{"formula": "Ag2SbGaSe4", "sg": "Ama2", "xc": "SevenNet-l3i5 (machine-learned potential)", "max. Γ phonon freq. (computed cell) [cm⁻¹]": 259.1, "ΔE vs. I-4 order [meV/atom]": 22.04}